Se2F (P1) | r2SCAN+rVV10 | ΔE(VB1–VB2) 1.39 eV
BiK2IO6 (Fm-3m) | r2SCAN meta-GGA | ΔE(VB1–VB2) 0.13 eV